Simulation summary

Within r²SCAN, monoclinic Cu₅Sn₂S₇ [No. 5] is found to have an unscreened plasma energy of the conduction electrons of 2.05 eV, a smallest principal value of unscreened ħω_p of 1.74 eV, an energy of the lowest plasmon mode of 18.42 eV, a solar absorptance of an opaque sample of 73 %, a light transmittance τ_v of a 10 nm layer of 60 % and a hyperbolic bandwidth of 0.00 eV. Within r²SCAN, NiZn6 [Cmcm] is found to have an unscreened plasma energy of the conduction electrons of 5.83 eV, a smallest principal value of unscreened ħω_p of 4.45 eV, an energy of the lowest plasmon mode of 12.87 eV, a localised surface plasmon Q factor (−ε_1/ε_2) for 633 nm light of 0.27, a solar absorptance of an opaque sample of 31 % and a light transmittance τ_v of a 10 nm layer of 16 %. Within r²SCAN, monoclinic Zr₂IrPd [No. 11] is found to have an unscreened plasma energy of the conduction electrons of 3.87 eV, a smallest principal value of unscreened ħω_p of 3.33 eV, an energy of the lowest plasmon mode of 12.81 eV, a solar absorptance of an opaque sample of 43 %, a light transmittance τ_v of a 10 nm layer of 24 % and a hyperbolic bandwidth of 0.00 eV. Within r²SCAN+rVV10, orthorhombic La₃P₂Te [No. 71] is found to have an unscreened plasma energy of the conduction electrons of 3.60 eV, a smallest principal value of unscreened ħω_p of 3.50 eV, an energy of the lowest plasmon mode of 1.18 eV, a transparency window width above the plasmon energy of 0.58 eV, a solar absorptance of an opaque sample of 65 % and a light transmittance τ_v of a 10 nm layer of 52 %. Within r²SCAN, tetragonal ordered Mg₀.₅Zn₀.₅Ga₃ [No. 123] is found to have an unscreened plasma energy of the conduction electrons of 6.72 eV, a smallest principal value of unscreened ħω_p of 5.88 eV, an energy of the lowest plasmon mode of 13.55 eV, a localised surface plasmon Q factor (−ε_1/ε_2) for 633 nm light of 0.56, a solar absorptance of an opaque sample of 23 % and a light transmittance τ_v of a 10 nm layer of 9 %. Within r²SCAN, monoclinic Sr₂Rh₂Si [No. 15] is found to have an unscreened plasma energy of the conduction electrons of 2.67 eV, a smallest principal value of unscreened ħω_p of 1.60 eV, an energy of the lowest plasmon mode of 10.87 eV, a solar absorptance of an opaque sample of 48 %, a light transmittance τ_v of a 10 nm layer of 31 % and a hyperbolic bandwidth of 0.00 eV. orthorhombic Li₃Pd₂Sn [No. 70] was studied in r²SCAN, where its unscreened plasma energy of the conduction electrons equals 4.84 eV, its smallest principal value of unscreened ħω_p equals 3.98 eV, its energy of the lowest plasmon mode equals 9.52 eV, its localised surface plasmon Q factor (−ε_1/ε_2) for 633 nm light equals 0.55, its solar absorptance of an opaque sample equals 39 % and its light transmittance τ_v of a 10 nm layer equals 40 %. Within r²SCAN, monoclinic Mg₃AgBi [No. 11] is found to have an unscreened plasma energy of the conduction electrons of 4.78 eV, a smallest principal value of unscreened ħω_p of 3.86 eV, an energy of the lowest plasmon mode of 11.07 eV, a localised surface plasmon Q factor (−ε_1/ε_2) for 633 nm light of 0.23, a solar absorptance of an opaque sample of 36 % and a light transmittance τ_v of a 10 nm layer of 20 %. Within r²SCAN, tetragonal TaNb₂Mo₅ [No. 139] is found to have an unscreened plasma energy of the conduction electrons of 7.68 eV, a smallest principal value of unscreened ħω_p of 7.43 eV, an energy of the lowest plasmon mode of 11.07 eV, a localised surface plasmon Q factor (−ε_1/ε_2) for 633 nm light of 0.13, a solar absorptance of an opaque sample of 33 % and a light transmittance τ_v of a 10 nm layer of 18 %. cubic YBe₁₃ [No. 226] was studied in r²SCAN, where its unscreened plasma energy of the conduction electrons equals 4.21 eV, its energy of the lowest plasmon mode equals 17.53 eV, its solar absorptance of an opaque sample equals 46 %, its light transmittance τ_v of a 10 nm layer equals 28 % and its average interband contribution to Im(ε) in the 800–2500 nm range equals 18. orthorhombic Y₄PdGe₈ [No. 25] was studied in r²SCAN, where its unscreened plasma energy of the conduction electrons equals 4.23 eV, its smallest principal value of unscreened ħω_p equals 1.89 eV, its energy of the lowest plasmon mode equals 15.36 eV, its localised surface plasmon Q factor (−ε_1/ε_2) for 633 nm light equals 0.02, its solar absorptance of an opaque sample equals 43 % and its light transmittance τ_v of a 10 nm layer equals 27 %. Within r²SCAN, SrPt2Zn5 [Immm] is found to have an unscreened plasma energy of the conduction electrons of 5.34 eV, a smallest principal value of unscreened ħω_p of 5.13 eV, an energy of the lowest plasmon mode of 11.15 eV, a localised surface plasmon Q factor (−ε_1/ε_2) for 633 nm light of 0.80, a solar absorptance of an opaque sample of 28 % and a light transmittance τ_v of a 10 nm layer of 27 %.